Computed values

When a Vac_{Al}-O_{N} pair in w-AlN (charge +1, spin 3/2, about Cs symmetry, nucleus: Al with 4 N at 1.87 to 1.89 Å, 1.89 Å from the atom with the most spin) is calculated with DD-PBE0 on HSE06 geometries (remark: a state with opposed spins is lower; the ground state is unsure), the ²⁷Al quadrupolar coupling constant is 4.04 MHz and the net unpaired spin inside the atomic Voronoi polyhedron is 0.000 electrons.
When N on O's site next to N on O's site in alpha-Al2O3 (space group R-3c) (charge +2, spin 1, about C1 symmetry, nucleus: Al with 5 O at 1.85 to 1.97 Å and 1 N at 2.01 Å, 2.79 Å from the atom with the most spin) is calculated with PBEsol on HSE06 geometries, the ²⁷Al quadrupolar coupling constant is 3.43 MHz and the net unpaired spin inside the atomic Voronoi polyhedron is 0.037 electrons.